Computed values

Compound, Symmetry, Case, Functional, Remark, Result
carborundum, P6_3mc, "C primary knock-on atom (PKA), single 22.6 eV recoil event, 4H structure, one of the nonequivalent lattice sites, 4-fold coordinated by Si, 192-atom simulation cell, T = 0 K, initial velocity along [-0.03 -0.97 1 0.8] at 57° to a nearest-neighbor direction, aimed 1.6 Å wide of the Si atom 4.1 Å ahead", HSE06 on r²SCAN geometries, not checked against measurements, trajectory's peak potential energy above that of the defect-free crystal 19.96 eV
carbon, Fd-3m, "C primary knock-on atom (PKA), struck atom bonded to 4 C, 56.3 eV transferred, single event, 184 atoms per cell, 0 K, initial momentum along [-1 -0.48 0.9], 16° off the direction to a bonded atom, C lying 1.5 Å downrange at a lateral offset of 0.4 Å", RPBE on r²SCAN geometries, not checked against measurements, trajectory's peak potential energy above that of the defect-free crystal 44.41 eV
elemental silicon, Fd-3m, "Si primary knock-on atom (PKA), E_PKA = 17.2 eV, single run, coordination 4 Si, 144-atom box, 0 K, recoil angle ≈3° to [210] and 38° to a PKA-to-neighbor bond vector, impact parameter b = 1.4 Å for Si 3.6 Å ahead", RPBE on r²SCAN geometries, not checked against measurements, trajectory's peak potential energy above that of the defect-free crystal 13.29 eV
silicon(IV) oxide, -, "O primary knock-on atom (PKA), alpha-quartz lattice, 180-atom simulation box at 0 K, single 22.6 eV recoil event along [-0.02 0.02 0.01 -1] from a site 2-fold coordinated by Si, 43° off head-on with a bonded neighbor, Si atom 1.2 Å along and 1.1 Å off the launch line", DFT (r2SCAN), not checked against measurements, trajectory's peak potential energy above that of the defect-free crystal 17.95 eV
trisilicon tetranitride, -, "N primary knock-on atom (PKA), β-Si3N4 type, primary knock-on atom on a 3-fold axis with 3 bonds to Si, simulation cell of 182 atoms at 0 K, initial velocity along [0.03 -0.27 0.24 1], at 41° to the vector to a bonded neighbour, aimed 0.9 Å off the N atom 2.7 Å ahead, one run at a recoil energy of 17.2 eV", HSE06 on r²SCAN geometries, not checked against measurements, trajectory's peak potential energy above that of the defect-free crystal 14.78 eV
AlN, P63mc, "recoiling N atom, wurtzite structure, bonded to 4 Al, 192-atom cell at 0 K, kicked about 3° off the line of one of its bonds, towards that neighbour, 3° from pointing at a bonded neighbour, 71° from the c axis, on a line that passes 0.1 Å from the Al atom 1.9 Å ahead, one trajectory after a recoil of 39.1 eV", r²SCAN molecular dynamics, -, potential energy relative to the perfect crystal at 2.42 fs 6.94 eV; potential energy relative to the perfect crystal at 3.41 fs 16.76 eV; potential energy relative to the perfect crystal at 5.69 fs 23.73 eV; potential energy relative to the perfect crystal at 7.99 fs 7.00 eV; potential energy relative to the perfect crystal at 12.07 fs 6.33 eV; potential energy relative to the perfect crystal at 17.24 fs 10.76 eV
aluminum(III) oxide, -, "O primary knock-on atom (PKA), corundum phase, site bonded to 4 aluminum atoms, 190-atom box at 0 K, one simulation with 32.6 eV transferred to the atom, knock-on in the [-0.57 1 -0.43 -0.25] direction, 48° from head-on with a bonded neighbor, initial line of flight missing the oxygen atom 4.5 Å ahead by 1.1 Å", RPBE on r²SCAN geometries, not checked against measurements, trajectory's peak potential energy above that of the defect-free crystal 23.77 eV
disilicon dinitride oxide, -, "O primary knock-on atom (PKA), sinoite-type, a > b > c, coordinated by 2 Si, 200-atom cell, T = 0 K, initial velocity ~3° off [0-10], 100° from a bond vector toward a neighbor, one run at a recoil energy of 13.1 eV", DFT (r2SCAN), not checked against measurements, trajectory's peak potential energy above that of the defect-free crystal 11.73 eV
magnesium monoxide, Fm-3m, "O primary knock-on atom (PKA), struck atom bonded to 6 Mg, 35.7 eV transferred, single event, 184 atoms per cell, 0 K, initial momentum along [-0.38 0.53 1], 33° off the direction to a bonded atom, Mg lying 1.8 Å downrange at a lateral offset of 1.1 Å", r²SCAN molecular dynamics, -, potential energy relative to the perfect crystal at 2.71 fs 2.27 eV; potential energy relative to the perfect crystal at 3.8 fs 4.84 eV; potential energy relative to the perfect crystal at 5.49 fs 10.19 eV; potential energy relative to the perfect crystal at 8.62 fs 13.32 eV; potential energy relative to the perfect crystal at 12.32 fs 13.74 eV; potential energy relative to the perfect crystal at 19.3 fs 18.00 eV
SiGe, F-43m, "recoiling Ge atom, bonded to 4 Si, 144-atom cell at 0 K, kicked along [0.75 0.4 1], 54° from pointing at a bonded neighbour, on a line that passes 1.3 Å from the Ge atom 3.7 Å ahead, one trajectory after a recoil of 24.8 eV", r²SCAN molecular dynamics, -, potential energy relative to the perfect crystal at 5.48 fs 0.93 eV; potential energy relative to the perfect crystal at 8.32 fs 1.80 eV; potential energy relative to the perfect crystal at 12.69 fs 3.04 eV; potential energy relative to the perfect crystal at 18.74 fs 4.19 eV; potential energy relative to the perfect crystal at 26.64 fs 6.33 eV; potential energy relative to the perfect crystal at 39.08 fs 10.97 eV
GaAs, F-43m, "recoiling As atom, bonded to 4 Ga, 144-atom cell at 0 K, kicked about 3° off [100], 52° from pointing at a bonded neighbour, on a line that passes 1.9 Å from the Ga atom 4.3 Å ahead, one trajectory after a recoil of 13.1 eV", r²SCAN molecular dynamics, -, potential energy relative to the perfect crystal at 62.1 fs 8.44 eV; potential energy relative to the perfect crystal at 92.14 fs 10.32 eV; potential energy relative to the perfect crystal at 137.14 fs 10.84 eV; potential energy relative to the perfect crystal at 204.64 fs 11.01 eV; potential energy relative to the perfect crystal at 302.14 fs 10.00 eV; potential energy relative to the perfect crystal at 452.14 fs 10.10 eV
germanium, Fd-3m, "Ge primary knock-on atom (PKA), struck atom bonded to 4 Ge, 17.2 eV transferred, single event, 144 atoms per cell, 0 K, initial momentum along [-1 -0.52 -0.09], 43° off the direction to a bonded atom, Ge lying 3.8 Å downrange at a lateral offset of 1.2 Å", RPBE on r²SCAN geometries, not checked against measurements, trajectory's peak potential energy above that of the defect-free crystal 12.86 eV